Within r²SCAN, Ag2 In3 Mg4 [P$\bar{1}$, no. 2] is found to have a bulk modulus B of 55 GPa.

Within r2SCAN+U, Fe2 Mn3 O24 P6 Sb1 [P1, no. 1] is found to have a bulk modulus B of 125 GPa.

Within r2SCAN+U, Bi2 F8 Fe1 [C2/m, no. 12] is found to have a bulk modulus B of 67 GPa.

Fe1 La4 Mg1 [F$\bar{4}$3m, no. 216] was studied in r²SCAN, where its bulk modulus B equals 29 GPa.